Simulation summary

BiSb5Se3Te6 (Cm), neutral vacant tellurium site (site 5 of 6), vs. pure elements, 45 atoms/cell | PBE+D3(BJ) | energy of formation 1.69 eV